crystal & symmetry & system & theory & DOS within ~0.4 eV of EF [states/eV per atom] \\
\hline
CaLa2Te3 & P-3m1 & neutral La interstitial, 24-atom cell & v2-sregTM & 0.582 \\